| formula | symmetry | system | theory | remark | result |
|---|---|---|---|---|---|
| Cd₅S₂Te₃ | I4̄m2, no. 119 | - | r2SCAN | - | lowest optical phonon at the zone centre (negative if imaginary) 29.57 cm⁻¹ |
| Li₂N₃Br | P4/mbm, no. 127 | - | revTPSS | - | volume 15 Å³ per atom |
| Be₄Li₂NaKP₄ | C2/m, no. 12 | - | vdW-DF-cx | doubtful: it includes the strain energy of another functional's geometry | formation energy -0.5 eV per atom |
| LiS₂ | P2₁/c, no. 14 | - | r2SCANh | - | calculated band gap 1.3 eV |
| SrMgZnGa2 | I-4m2 | - | PBEsol | - | formation energy -0.4 eV per atom |
| Al₃InSb₄ | Cm, no. 8 | - | HSE06 | - | calculated band gap 1.5 eV |
| LiNa₂Sb | P6₃/mmc, no. 194 | - | r2SCAN+D3(BJ) | - | volume 25 Å³ per atom |
| Cd6SeS3Te2 | C2 | +1.2% shear strain between [100] and [010] | PBEsol | - | lowest optical phonon at the zone centre (negative if imaginary) 35.43 cm⁻¹ |